Calculated properties

ωB97M-V//ωB97X-D3(BJ) run on gas-phase dissociation SiH2(py)⁺ → SiH2⁺ + pyridine, py: pyridine (remark: not checked against measurements) finished: energy change on dissociation at 0 K = 3.83 eV
ωB97M-V//ωB97X-D3(BJ) run on reaction RuCl₃⁺(g) → RuCl₂(g) + Cl⁺(g) (remark: not checked against measurements) finished: energy change on dissociation at 0 K = 5.58 eV
ωB97M-V//ωB97X-D3(BJ) run on gas-phase dissociation Y(OMe)3⁺ → Y(OMe)2⁺ + OCH3 (remark: not checked against measurements) finished: energy change on dissociation at 0 K = 1.44 eV
ωB97M-V//ωB97X-D3(BJ) run on gas-phase dissociation Ta(NEtMe)⁺ (rearranged) → Ta + NEtMe⁺ (rearranged) (remark: not checked against measurements; a ground state's spin is unsure; an atom's spin-orbit lowering may be too small) finished: energy change on dissociation at 0 K = 2.00 eV
ωB97M-V//ωB97X-D3(BJ) run on the gas-phase dissociation TaCl4(acac)⁻ → TaCl3(acac)⁻ + Cl, acac: acetylacetonato (remark: not checked against measurements; spin-contaminated) finished: energy change on dissociation at 0 K = 4.31 eV
ωB97M-V//ωB97X-D3(BJ) run on the gas-phase dissociation SnCl3(OCH2CF3)⁻ → SnCl2(OCH2CF3)⁻ + Cl (remark: not checked against measurements) finished: energy change on dissociation at 0 K = 1.88 eV
ωB97M-V//ωB97X-D3(BJ) run on gas-phase fragmentation of the rearranged CF₂ICF₂I⁺ cation to F⁺ and neutral CF₂ICFI, parent molecule: tetrafluoro-1,2-diiodoethane (remark: not checked against measurements) finished: energy change on dissociation at 0 K = 12.74 eV
ωB97M-V//ωB97X-D3(BJ) run on the gas-phase dissociation CoOI2⁻ → CoI2 + O⁻ (remark: not checked against measurements; unsure, as CCSD(T) disagrees) finished: energy change on dissociation at 0 K = 4.78 eV